compound & space group & theory & shear modulus [GPa] & Young's modulus [GPa] & Poisson ratio & density [g/cm³] & hydrostatic bulk modulus [GPa] & universal anisotropy index \\
\hline
CuPt5Mg2 & I4/mmm & r²SCAN & 82.2 & 216 & 0.31 & 15.2 & 191 & 0.65 \\